Calculated properties

[HSE06] Mg2PdAu6 [C2/m], Sn substituting for Mg, 1 in 8: density of states within about 0.4 eV of the Fermi level = 0.245 states/eV per atom
[r²SCAN+D3(BJ)] 6R-TaS2, substitutional lutetium impurity at the tantalum site (LuTa) (site 1 of 2), 1-in-8 replacement: density of states within about 0.4 eV of the Fermi level = 0.420 states/eV per atom
[HSE06] Cr31Sb [No. 119]: density of states within about 0.4 eV of the Fermi level = 0.458 states/eV per atom
[BEEF-vdW] Hf4CuGa [P4/mcc]: density of states within about 0.4 eV of the Fermi level = 1.138 states/eV per atom
[r2SCAN] MgAgZn2 [I-4m2], neutral Zn-on-Ag antisite, 32-atom cell: density of states within about 0.4 eV of the Fermi level = 0.254 states/eV per atom
[r2SCAN] V2MoGe6 [C222], neutral V vacancy, 36-atom cell: density of states within about 0.4 eV of the Fermi level = 0.435 states/eV per atom
[vdW-DF3-opt2] Hf8Ga2C3N3 [No. 164], neutral native carbon interstitial (C_i), 48-atom host supercell: density of states within about 0.4 eV of the Fermi level = 0.289 states/eV per atom
[r²SCAN+SOC] TiAl3 [No. 12], substitutional zirconium impurity at the titanium site (ZrTi), 1-in-9 replacement: density of states within about 0.4 eV of the Fermi level = 0.499 states/eV per atom
[r²SCAN-L] Mg6RhIn2 [P31m], Cd substituting for In, 1 in 12 (remark: doubtful): density of states within about 0.4 eV of the Fermi level = 0.375 states/eV per atom
[PBEsol] Ti2WTa2C5 [R-3m], neutral Ta vacancy, 40-atom cell: density of states within about 0.4 eV of the Fermi level = 0.283 states/eV per atom
[r²SCAN+D3(BJ)] HfZrSeSTe2 [No. 12]: density of states within about 0.4 eV of the Fermi level = 0.245 states/eV per atom, energy of mixing from HfZrSe2Te2 and HfZrS2Te2 in the P-3m1 structure = 0.986 meV/atom
[BEEF-vdW] Hf2NbSe3Te3 [No. 1]: density of states within about 0.4 eV of the Fermi level = 0.453 states/eV per atom
[optB88-vdW] In5Al2N3As4 [No. 160]: density of states within about 0.4 eV of the Fermi level = 0.086 states/eV per atom
[PBEsol] Fe3Pt13 [No. 38], neutral iron vacancy (VFe) (next to 3 Fe and 9 Pt), 32-atom host supercell: density of states within about 0.4 eV of the Fermi level = 1.124 states/eV per atom, spin polarisation near the Fermi level = -12.42 %, net spin moment of the cell = 22.65 μB, largest spin moment on one atom = 3.285 μB
[optB88-vdW] HfTiS2Se2 [No. 6], neutral sulfur vacancy (VS) (next to 1 Hf and 2 Ti), 24-atom host supercell: density of states within about 0.4 eV of the Fermi level = 0.425 states/eV per atom
[SOGGA11] Ru5Ni3 [No. 12]: density of states within about 0.4 eV of the Fermi level = 1.323 states/eV per atom
[r2SCAN] Fe4RuSi7 [No. 139], two dopants in close proximity: density of states within about 0.4 eV of the Fermi level = 0.353 states/eV per atom, interaction energy of the pair (negative for attraction) = 0.307 eV
[r2SCAN] TiMo6Al [Pm-3], Si substituting for Al, 1 in 4: density of states within about 0.4 eV of the Fermi level = 0.676 states/eV per atom
[r2SCAN] Pd12Au3Sb [No. 123], neutral gold on the palladium site (AuPd) (site 5 of 5), 32-atom host supercell: density of states within about 0.4 eV of the Fermi level = 0.957 states/eV per atom
[OFR2] La2Ag3InAl4 [P-4m2], Cd substituting for Ag (5-fold site), 1 in 12: density of states within about 0.4 eV of the Fermi level = 0.443 states/eV per atom
[HSE06] Sc4InGeC2 [No. 187]: density of states within about 0.4 eV of the Fermi level = 0.246 states/eV per atom
[HSE06] BaSi2 [R-3m]: density of states within about 0.4 eV of the Fermi level = 0.230 states/eV per atom
[MVS] NbCo2Al3 [No. 123], neutral niobium on the aluminum site (NbAl) (8-fold site), 24-atom host supercell: density of states within about 0.4 eV of the Fermi level = 0.530 states/eV per atom
[PBEsol] Fe3Co [No. 129]: density of states within about 0.4 eV of the Fermi level = 0.767 states/eV per atom, spin polarisation near the Fermi level = -4.63 %, largest spin moment on one atom = 2.619 μB